DFT results

r²SCAN+rVV10 gives (001)-oriented anatase-phase TiO<sub>2</sub> with HBr adsorbed on its previously bare surface at an areal density of 0.8 nm⁻² (1.28 nm² cell) (remark: a rebuilt layer, which a real surface needn't reach; the starting surface has a lower form) a ⟨q<sub>Bader</sub>⟩, added Br, CN_Ti = 2 of -0.59 e and an average Br–Ti distance for added Br with 2 bonded Ti neighbours of 2.631 angstrom. r²SCAN+rVV10 gives HCl/GeO<sub>2</sub>(110) (rutile, 3.7 molecules nm⁻² adsorbed on the clean surface) (1.07 nm² cell) (remark: sensitive to the slab's thickness) a ⟨q<sub>Bader</sub>⟩, added Cl, CN_Ge = 1 of -0.58 e and an average Cl–Ge distance for added Cl with 1 bonded Ge neighbours of 2.255 angstrom. r²SCAN+rVV10 predicts that initially adsorbate-free monoclinic ZrO<sub>2</sub>(001) (restructured, HCl uptake of 11.2 molecules nm⁻²) (1.07 nm² cell) (remark: a rebuilt layer, which a real surface needn't reach) has a ⟨q<sub>Bader</sub>⟩, added H, CN_O = 1 of 0.63 e and an average H–O distance for added H with 1 bonded O neighbours of 0.977 angstrom. r²SCAN+rVV10 gives initially bare bixbyite Y2O3(111), after adsorbing 9.3 HBr per nm² (1.94 nm² cell) (remark: a rebuilt layer, which a real surface needn't reach) a ⟨q<sub>Bader</sub>⟩, added H, CN_O = 1 of 0.59 e and an average H–O distance for added H with 1 bonded O neighbours of 0.987 angstrom. r²SCAN+rVV10 gives initially bare diamond(100), with symmetric dimers (2×1), after adsorbing 1.0 HCl per nm² (1.01 nm² cell) (remark: r2SCAN+rVV10's magnetism here may be an artefact) a ⟨q<sub>Bader</sub>⟩, added H, CN_C = 1 of 0.05 e and an average H–C distance for added H with 1 bonded C neighbours of 1.089 angstrom. r²SCAN+rVV10 predicts that Br adsorbed on clean Si(111)-2×2 (adatom and rest-atom structure), 2.6 atoms/nm² (1.53 nm² cell) has a ⟨q<sub>Bader</sub>⟩, added Br, CN_Si = 1 of -0.69 e and an average Br–Si distance for added Br with 1 bonded Si neighbours of 2.248 angstrom. r²SCAN+rVV10 gives the Ta(110) surface carrying 1.1 adsorbed chlorine atoms per nm², with no termination before adsorption (0.92 nm² cell) a ⟨q<sub>Bader</sub>⟩, added Cl, CN_Ta = 3 of -0.72 e and an average Cl–Ta distance for added Cl with 3 bonded Ta neighbours of 2.598 angstrom. r²SCAN+rVV10 gives the HCl/α-MoO<sub>3</sub>(010) adsorption system (7.0 molecules nm⁻², initially clean surface) (1.29 nm² cell) (remark: a rebuilt layer, which a real surface needn't reach; the slab may be too thin) a ⟨q<sub>Bader</sub>⟩, added Cl, CN_Mo = 1 of -0.44 e and an average Cl–Mo distance for added Cl with 1 bonded Mo neighbours of 2.269 angstrom. r²SCAN+rVV10 gives the Cu(100) surface carrying 15.8 adsorbed sulfur atoms per nm², with no termination before adsorption (1.01 nm² cell) (remark: a rebuilt layer, which a real surface needn't reach) a mean atoms-in-molecules (AIM) charge on added S attached to 6 Cu and sitting more than 0.6 Å below the highest of them of -0.79 e and a mean sulfur–copper bond length for added sulfur that is 6-fold coordinated by copper and sits over 0.6 Å below at least one of those atoms of 2.319 angstrom. r²SCAN+rVV10 gives rearranged bare C54-TiSi<sub>2</sub>(001) carrying 3.8 adsorbed N per nm² (1.57 nm² cell) (remark: a rebuilt layer, which a real surface needn't reach) a Bader charge averaged over added N bonded to 2 Si and 2 Ti of -2.19 e, an average N–Si bond distance of added N atoms bonded to 2 Si and 2 Ti of 1.758 angstrom and a mean N–Ti distance for added N bonded to 2 Si and 2 Ti of 2.161 angstrom. r²SCAN+rVV10 gives SrO-ended tetragonal SrTiO<sub>3</sub>(001) after HF adsorption at 0.8 per nm² on the bare surface (1.21 nm² cell) a ⟨q<sub>Bader</sub>⟩, added H, CN_O = 1 of 0.61 e and an average H–O distance for added H with 1 bonded O neighbours of 0.983 angstrom. r²SCAN+rVV10 predicts that hexagonal La<sub>2</sub>O<sub>3</sub>(0001) with 5.8 HF nm⁻² adsorbed on the initially clean surface (1.20 nm² cell) (remark: a rebuilt layer, which a real surface needn't reach) has a ⟨q<sub>Bader</sub>⟩, added H, CN_O = 1 of 0.53 e and an average H–O distance for added H with 1 bonded O neighbours of 0.961 angstrom. r²SCAN+rVV10 predicts that α-quartz SiO2(0001) with 9.7 F per nm², after replacing 4.2 O per nm² by 2 F each (1.44 nm² cell) has a ⟨q<sub>Bader</sub>⟩, added F, CN_Si = 1 of -0.86 e and an average F–Si distance for added F with 1 bonded Si neighbours of 1.570 angstrom. r²SCAN+rVV10 predicts that hydroxylated α-Al2O3(1-102), with 4.1 terminal OH and 4.1 bridging OH per nm², after adsorbing 0.8 HCl per nm² (1.22 nm² cell) (remark: the starting surface has a lower form) has a ⟨q<sub>Bader</sub>⟩, added Cl, CN_Al = 1 of -0.81 e and an average Cl–Al distance for added Cl with 1 bonded Al neighbours of 2.287 angstrom. r²SCAN+rVV10 predicts that the Al(100) surface carrying 12.6 adsorbed sulfur atoms per nm², with no termination before adsorption (1.27 nm² cell) (remark: a rebuilt layer, which a real surface needn't reach) has a ⟨q<sub>Bader</sub>⟩, added S, CN_Al = 3 of -1.59 e and an average S–Al distance for added S with 3 bonded Al neighbours of 2.325 angstrom. r²SCAN+rVV10 predicts that 4H-SiC(000-1), with one H on each top C atom, after replacing 3.1 H per nm² by Br (0.98 nm² cell) (remark: on the hexagonally stacked one of this polytype's two terraces) has a ⟨q<sub>Bader</sub>⟩, added Br, CN_C = 1 of -0.19 e and an average Br–C distance for added Br with 1 bonded C neighbours of 1.997 angstrom. r²SCAN+rVV10 predicts that initially bare ZrN(100), after replacing 4.8 N per nm² by 3 F each (0.84 nm² cell) (remark: a rebuilt layer, which a real surface needn't reach; its electronic state is in doubt) has a ⟨q<sub>Bader</sub>⟩, added F, CN_Zr = 2 of -0.77 e and an average F–Zr distance for added F with 2 bonded Zr neighbours of 2.137 angstrom. r²SCAN+rVV10 predicts that the Rh(111) surface carrying 5.4 adsorbed oxygen atoms per nm², with no termination before adsorption (0.75 nm² cell) (remark: r2SCAN+rVV10's magnetism here may be an artefact) has an average Bader charge of added O at an fcc hollow site, bonded to 3 Rh of -0.77 e and an average O-Rh bond length for added O at an fcc hollow site bonded to 3 Rh of 1.979 angstrom.